According to r2SCAN molecular dynamics, the Hf recoil in HfO$_{2}$ (monoclinic baddeleyite structure, axes a < b < c, β = 99°, bonded to 7 O, 192-atom cell at 0 K, kicked about 3° off [001], 31° from pointing at a bonded neighbour, on a line that passes 1.1 Å from the O atom 1.8 Å ahead) has a peak kinetic energy of the most energetic secondary recoil for a primary recoil of 11.9 eV of 1.0 eV, a peak kinetic energy of the most energetic secondary recoil for a primary recoil of 14.3 eV of 1.1 eV, a peak kinetic energy of the most energetic secondary recoil for a primary recoil of 17.2 eV of 1.3 eV, a peak kinetic energy of the most energetic secondary recoil for a primary recoil of 20.6 eV of 1.7 eV, a peak kinetic energy of the most energetic secondary recoil for a primary recoil of 24.8 eV of 2.1 eV and a peak kinetic energy of the most energetic secondary recoil for a primary recoil of 29.7 eV of 2.6 eV.